Calculated properties

Within r2SCAN+rVV10, the reaction Co* + HfCl4(g) → [1 Hf in Co's place, with 2 Cl adsorbed]* + CoCl2(g) at a top Co atom (originally bonded to 5 O) on clean (100) surface of CoO (surface area of 1.42 nm² per cell) (remark: not checked against measurements) is found to have a ΔE of the conversion reaction of -1.76 eV.
Within HSE06-D3(BJ)//r2SCAN+rVV10, the reaction Mn* + SiCl4(g) → [1 Si in Mn's place, with 2 Cl adsorbed]* + MnCl2(g) at a top Mn atom (originally bonded to 5 O) on clean (100) surface of MnO (surface area of 1.35 nm² per cell) (remark: not checked against measurements) is found to have a ΔE of the conversion reaction of -2.17 eV.
The reaction Ti* + 2 BBr3(g) → [2 B in Ti's place, with 2 Br adsorbed]* + TiBr4(g) at a top Ti atom (originally bonded to 5 O) on bare anatase TiO$_2$(101) (surface area of 1.55 nm² per cell) was studied in RPBE//r2SCAN+rVV10 (remark: not checked against measurements), where its ΔE of the conversion reaction equals -2.49 eV.